Compound	Space group	System	Method	Remark	Result
BeCdGe2As4	#82	-	DFT (LDA)	-	calculated band gap 0.20 eV
V6IrNi	#200	Ru incorporated on the Ir sublattice, sublattice concentration 1/4	DFT (LDA)	doubtful: it includes the strain energy of another functional's geometry	substitution energy 0.92 eV
La3Rh2In2Ga	#38	-	SevenNet-0 (machine-learned potential)	-	bulk modulus 63 GPa
BaHAt(100) surface	#129	film thickness 9.4 Å	PET-MAD-S 1.6 (machine-learned potential)	-	surface energy 0.34 J/m²
HfB12	Fm-3m	C substituting for B, 2.08% C	MS-B86bl	-	density of states within about 0.4 eV of the Fermi level 0.093 states/eV per atom
Sr2TeBr2(11-20) surface	#164	film thickness 9.5 Å	HSE12	-	calculated band gap 3.85 eV
TaNbMoCr	#216	vanadium incorporated on the Mo sublattice, sublattice concentration 1/8	hybrid DFT (HSE06)	doubtful: it includes the strain energy of another functional's geometry	substitution energy 0.29 eV
Cs2MgCl4	I4/mmm	-	MS-PBEl	-	formation energy -1.99 eV per atom